DFT results

| compound | symmetry | case | functional | remark | energy of substitution [eV] |
|---|---|---|---|---|---|
| monoclinic AlGa3O6 | Cm, monoclinic | Pb incorporated on the Ga sublattice (Pb_Ga) (site 2 of 3), 1 in every 9 substituted | PBE | - | 4.1 |
| filled skutterudite CeOs4P12 | - | Si incorporated on the P sublattice (Si_P), 1 in every 24 substituted | LDA | - | 1.1 |
| trigonal Ge2SeSnTe2 | P3m1, trigonal | Br incorporated on the Se sublattice (Br_Se), 1 in every 4 substituted | PET-OMat-S (machine-learned potential) | - | 0.2 |
| WMoO6 | P4mm | Ta substituting for Mo, 1 in 4 | PBE | - | -1.3 |
| SrCa2Cu3O6 | P2/m | N substituting for O (site 1 of 2), 1 in 12 | SevenNet-l3i5 (machine-learned potential) | - | 4.1 |
| cubic Ge4Si3Sn | P-43m, cubic | Al incorporated on the Sn sublattice (Al_Sn), 1 in every 4 substituted | SevenNet-l3i5 (machine-learned potential) | - | -0.1 |
| trigonal Pb3S2Te | P-3m1, trigonal | Cl incorporated on the Te sublattice (Cl_Te), 1 in every 4 substituted | LAK | doubtful: it includes the strain energy of another functional's geometry | -0.9 |
| zinc-blende SiSn | - | As incorporated on the Sn sublattice (As_Sn), 1 in every 16 substituted | PBE+D3 | doubtful: it includes the strain energy of another functional's geometry | 0.5 |